DFT results

| Crystal | Space group | System | Theory | Remark | Result |
|---|---|---|---|---|---|
| monoclinic Sn3HfS4Se4 | Cm | - | LDA | - | hole effective mass (harmonic mean over directions) 0.436 m_0 |
| InGaAl4Sb2As4 | Cm | - | PBEsol | - | hole effective mass (harmonic mean over directions) 0.113 m_0; InGaAl4Sb6–InGaAl4As6 mixing energy (Cm endmembers as reference) 24.17 meV per atom |
| orthorhombic ZrSSe | Pmn2_1 | sheet, 1L nanosheet | r²SCAN+D3(BJ) | - | hole effective mass (harmonic mean over directions) 0.235 m_0 |
| trigonal Fr3HF2 | P-3m1 | - | PBEsol | - | hole effective mass (harmonic mean over directions) 6.242 m_0 |
| monoclinic CsAgS3 (cesium silver sulfide) | C2/c | - | r²SCAN+D3(BJ) | - | hole effective mass (harmonic mean over directions) 1.518 m_0 |
| monoclinic Ba5SnS6 (barium tin sulfide) | C2/m | - | SCAN+rVV10 | doubtful | hole effective mass (harmonic mean over directions) 1.740 m_0 |
| AuAlSeS | Cm | - | r2SCAN | doubtful | hole effective mass (harmonic mean over directions) 0.587 m_0 |
| ScIn4N5 | Cm | - | PBEsol | - | hole effective mass (harmonic mean over directions) 0.769 m_0; VRH shear modulus G 48.58 GPa; Young's modulus (Voigt–Reuss–Hill average) 130.4 GPa; Poisson's ratio (Voigt–Reuss–Hill average) 0.343; polycrystalline longitudinal elastic wave velocity v_l 5.688 km/s |
| LiRaFeF6 | P312 | - | PBEsol | doubtful | hole effective mass (harmonic mean over directions) 5.864 m_0 |
| monoclinic ZrTeS4 | C2/m | sheet, 3-layer slab | GLLB-SC | - | hole effective mass (harmonic mean over directions) 0.321 m_0 |
| rhombohedral CoTeBr | R3m | - | HSE06 | - | hole effective mass (harmonic mean over directions) 0.725 m_0 |
| MgGa2SeSTe2 | P1 | - | LDA | - | hole effective mass (harmonic mean over directions) 0.724 m_0 |
| BaScCuTe3 | Cmcm | - | r2SCAN | - | hole effective mass (harmonic mean over directions) 0.311 m_0 |
| Cs2RuF2I3Br | Fmm2 | - | r2SCAN | doubtful | hole effective mass (harmonic mean over directions) 2.779 m_0 |
| tetragonal PtPdFe2Hf4Sb4 | I-4 | - | r²SCAN+rVV10 | doubtful | hole effective mass (harmonic mean over directions) 1.242 m_0 |
| monoclinic Be2Cd5ZnS4Te4 | Cm | - | r2SCAN | - | hole effective mass (harmonic mean over directions) 0.308 m_0; Cd3BeS2Te2–Zn3BeS2Te2 mixing energy (Pm endmembers as reference) -9.914 meV per atom |
| monoclinic Sn2Ge2STe3 | Pm | - | rev-vdW-DF2 | - | hole effective mass (harmonic mean over directions) 0.274 m_0 |
| AlGa7Ge4O20 | P2 | - | r2SCAN | doubtful | hole effective mass (harmonic mean over directions) 3.631 m_0 |
| triclinic W3Se4STe | P1 | - | r²SCAN+D3(BJ) | - | hole effective mass (harmonic mean over directions) 0.850 m_0; W3S5Te–W3Se5Te mixing energy (Cm endmembers as reference) 1.988 meV per atom |
| monoclinic La2AlGaO6 (lanthanum aluminum gallium oxide) | P2_1/c | - | PBEsol | doubtful | hole effective mass (harmonic mean over directions) 1.511 m_0 |
| MgCu2SiTe4 | Pmn21 | - | PBEsol | - | hole effective mass (harmonic mean over directions) 0.285 m_0 |
| tetragonal HfGeO4 | P-42_1m | - | WC | - | hole effective mass (harmonic mean over directions) 1.953 m_0 |
| HgGe2S2 | R-3m | - | SCAN+rVV10 | - | hole effective mass (harmonic mean over directions) 0.443 m_0 |
| monoclinic AuK2Rb2Br2Cl | P2/m | - | HLE17 | doubtful | hole effective mass (harmonic mean over directions) 2.666 m_0 |
| orthorhombic BaSn2O3 (barium tin oxide) | Cmcm | - | SCAN | - | hole effective mass (harmonic mean over directions) 0.341 m_0 |
| monoclinic W4Te5S3 | Cm | - | vdW-DF-C09 | - | hole effective mass (harmonic mean over directions) 1.517 m_0; WS2–WTe2 mixing energy (P63/mmc endmembers as reference) 34.13 meV per atom |
| HfMoO5 | C2/c | - | PBEsol | doubtful: it relaxed to a cell whose proportions differ from the given one's by over 8% | hole effective mass (harmonic mean over directions) 0.622 m_0; VRH shear modulus G 22.59 GPa; Young's modulus (Voigt–Reuss–Hill average) 56.86 GPa; largest normal-mode wavenumber at the simulation cell's Brillouin-zone center 966.5 cm-1; Poisson's ratio (Voigt–Reuss–Hill average) 0.258; polycrystalline longitudinal elastic wave velocity v_l 3.748 km/s |
| monoclinic Rb5H3Cl2 | C2/m | - | r2SCAN | doubtful | hole effective mass (harmonic mean over directions) 3.483 m_0 |
| 4H-AgI | - | sheet, 2-layer slab | rVV10 | - | hole effective mass (harmonic mean over directions) 0.501 m_0 |
| orthorhombic CsK2CdF5 (cesium potassium cadmium fluoride) | Immm | - | PBEsol | doubtful | hole effective mass (harmonic mean over directions) 1.892 m_0 |
| Cs2FeF4 | I4/mmm | - | HSE06 | doubtful | hole effective mass (harmonic mean over directions) 4.769 m_0 |
| trigonal SnSi3O8 | P3m1 | - | PBEsol | - | hole effective mass (harmonic mean over directions) 2.146 m_0 |